DFT results

Crystal; System; Method; Remark; Change in apparent activation energy relative to the clean surface, both measured from the gas phase [eV]
reaction MoH2Cp2* → MoH2(cyclo[CCHCHCHCH])(Cp)* + H* on Mo(110) precovered with 11.4 NH per nm²; simulation cell of 1.75 nm² in the surface plane; RPBE//rev-vdW-DF2; "the layer rearranges into a higher form than its reference, and a lower one may exist; the barrier may be too low, as DFT didn't follow the whole path; it binds differently on the clean surface"; 4.56